HSE06 hybrid DFT predicts that a La-on-Al substitution paired with a Zr-on-Al substitution in alpha-aluminium oxide [R-3c] (charge +2, spin 1/2, about C1 symmetry, nucleus: Al with 6 O at 1.77 to 2.24 Å, 2.24 Å from the atom with the most spin) (remark: the isotropic part lacks core polarization) has an isotropic ²⁷Al hyperfine coupling a of -19.9 MHz and an axial ²⁷Al hyperfine coupling b (A∥ = a + 2b) of 0.36 MHz.
DD-PBE0 on HSE06 geometries gives Hf on Al's site next to Si on Al's site in wurtzite AlN [P63mc] (charge +1, spin 1/2, about C1 symmetry, nucleus: Al with 4 N at 1.87 to 1.95 Å, 3.26 Å from the atom with the most spin) (remark: sensitive to the k-mesh; rough, as it's sensitive to the k-mesh; the isotropic part lacks core polarization) an isotropic ²⁷Al hyperfine coupling a of 13.7 MHz and an axial ²⁷Al hyperfine coupling b (A∥ = a + 2b) of 1.25 MHz.